First-principles data

formula, symmetry, method, enthalpy of formation [eV per atom]
CaIrPdSi₂, I4̄m2, r2SCAN, -0.9